Simulation summary

BEEF-vdW on rev-vdW-DF2 geometries predicts that an ordered monolayer of the phosphonic acid C11H25O4P (R-PO(OH)2 → RPO3H* + H*, R = 11-hydroxyundecyl, H* on a surface anion) on unpassivated (110) face of rutile-structured TiO2 (remark: not checked against measurements; sensitive to the slab's thickness; a small difference, which magnifies errors; at one density or more, protons moved, so the layer isn't quite the equation's product) has a reaction energy per added molecule (on going from 2.61 to 3.49 per nm², negative if favourable) of -2.1 eV. BEEF-vdW on rev-vdW-DF2 geometries gives an ordered monolayer of the phosphonic acid C2H7O3P (R-PO(OH)2 → RPO3H* + ½ H2, R = ethyl) on clean Ag(111) (remark: not checked against measurements; a small difference, which magnifies errors) a reaction energy per added molecule (on going from 3.47 to 3.97 per nm², negative if favourable) of -1.3 eV and a reaction energy per added molecule (on going from 3.97 to 4.63 per nm², negative if favourable) of 0.4 eV.